Calculated properties

Within r2SCAN+rVV10, yttrium- and chlorine-doped tetragonal Hf0.5Zr0.5O2 (space group P42/nmc) with Y on 6.25% of the cation sites and Cl on 3.12% of the anion sites (fully relaxed, single Hf15Zr15Y2O62Cl2 SQS) (remark: the tetragonal cell is distorted, and is tetragonal only on average) is found to have a mean Bader charge of Y of 2.25 e, a mean Bader charge of Hf of 2.72 e, a mean Bader charge of Zr of 2.68 e, a mean Bader charge of O of -1.36 e and a mean Bader charge of Cl of -0.70 e.